Calculations on a Si dangling bond (backed by two Si and one Ge, a centre of the Pb family) near the interface of SiO2 on Si0.75Ge0.25(001) coherently strained to Si (0.9 Å into the Si0.75Ge0.25 from interface 1, total charge +1, reaction: Si-H + H in a bond of the channel → bare Si + H2) with r²SCAN + transition-state theory with a kT/h prefactor (remark: one path at one site in one model; a lower spin state wasn't relaxed; the same calculation in HSE06 missed its lab check) yield a log10 k_−1 (k_−1 in s⁻¹, reverse step, ZPE-corrected) at 125 °C of 3.4 and a log10 k_−1 (k_−1 in s⁻¹, reverse step, ZPE-corrected) at 400 °C of 7.5. Calculations on an O vacancy near the interface of amorphous SiO2 on amorphous InGaZnO4 (model 2) (1.3 Å into the amorphous InGaZnO4 from interface 2, total charge 0, reaction: the O vacancy + H2 → 2 H on its cations) with HSE06 + transition-state theory with a kT/h prefactor (remark: one path at one site in one model; an end point may not be fully relaxed; more than one step, with one saddle converged; not checked against measurements) yield a log10 k_−1 (k_−1 in s⁻¹, reverse step, ZPE-corrected) at 125 °C of -4.2 and a log10 k_−1 (k_−1 in s⁻¹, reverse step, ZPE-corrected) at 400 °C of 3.0. Calculations on a threefold-coordinated As with a dangling bond (bonded to one Al, one Ga and one In) near the interface of Al2O3 on As-terminated (001) In0.5Ga0.5As (1.1 Å into the In0.5Ga0.5As from interface 1, the upper As-terminated (001) face of In0.5Ga0.5As against Al2O3, total charge 0, reaction: among the atoms of As• + HF, a step that breaks F-H and forms As-H) with LC-ωPBE + transition-state theory with a kT/h prefactor (remark: one path at one site in one model; a more direct path may be much lower; not checked against measurements) yield a log10 k_−1 (k_−1 in s⁻¹, reverse step, ZPE-corrected) at 125 °C of 1.7 and a log10 k_−1 (k_−1 in s⁻¹, reverse step, ZPE-corrected) at 400 °C of 6.5. With HISS + transition-state theory with a kT/h prefactor, we obtain for V_O near the a-Al2O3/a-InGaZnO4 interface (6.6 Å into the amorphous InGaZnO4 from interface 2, total charge +2, reaction: H in the O vacancy + H on a nearby anion → the vacancy + H2) (remark: one path at one site in one model; not checked against measurements) a log10 k_−1 (k_−1 in s⁻¹, reverse step, ZPE-corrected) at 125 °C of 1.4 and a log10 k_−1 (k_−1 in s⁻¹, reverse step, ZPE-corrected) at 400 °C of 6.4. Calculations on an N dangling bond (back-bonded to two Si) near the nitrided SiO2/Si(110) interface (0.3 Å into the amorphous SiO2 from interface 2, total charge +1, reaction: N-H + H in a bond of the channel → bare N + H2) with HISS + transition-state theory with a kT/h prefactor (remark: one path at one site in one model; the atom ends bonded to another, not bare; a route with other bond changes is lower; not checked against measurements) yield a log10 k_−1 (k_−1 in s⁻¹, reverse step, ZPE-corrected) at 125 °C of -12.7 and a log10 k_−1 (k_−1 in s⁻¹, reverse step, ZPE-corrected) at 400 °C of -2.0. Calculations on an O vacancy near the interface of amorphous Al2O3 on amorphous In3GaZn2O8 (2.1 Å into the amorphous Al2O3 from interface 2, total charge +2, reaction: H in the O vacancy + H on a nearby anion → the vacancy + H2) with HISS + transition-state theory with a kT/h prefactor (remark: one path at one site in one model; not checked against measurements) yield a log10 k_−1 (k_−1 in s⁻¹, reverse step, ZPE-corrected) at 125 °C of 0.8 and a log10 k_−1 (k_−1 in s⁻¹, reverse step, ZPE-corrected) at 400 °C of 6.0.